1. O2 adsorbed on the bare (111) facet of Ni, molecular adsorption, coverage 1.20 nm⁻²: vdW-DF2 (remark: at best metastable, as a reacted form is lower in r2SCAN+rVV10) min. d(O–Ni), adsorbate O to surface Ni 1.84 Å